First-principles data

Q: What does r2SCAN give for the bound F–vacancy pair, with the vacancy on the Al site, in tantalum aluminum carbide (Ta2AlC) in No. 194 (F next to 2 Al and 2 Ta, including the vacancy's formation, F taken from F2 gas, removed Al referred to the pure element) (remark: not checked against measurements)?
A: The energy of solution ΔE_sol (ZPE not included) is -0.65 eV and the zero-point-corrected energy of solution ΔE_sol is -0.63 eV.

Task: estimate the RPBE on r2SCAN geometries result for interstitial In in Nb4N3 in I4/mmm (remark: not checked against measurements).
Answer: solution energy of In relative to bulk In 7.56 eV